DFT results

thermal ALD of Ir on Ir(111) from Ir(MeCp)(chd), then NH3, then H2 (doses: 10 Pa for 2 s then 100 Pa for 10 s then 100 Pa for 10 s, with 5 s purges, chd: 1,3-cyclohexadiene) was studied in a mean-field microkinetic model on rev-vdW-DF2 (worse than guessing on published processes) (remark: this model missed its lab check; the model has no sink for the precursor's carbon, so any that stays limits growth; self-limited growth), where its net Ir growth per cycle (400 °C) equals 1.7 atoms/nm².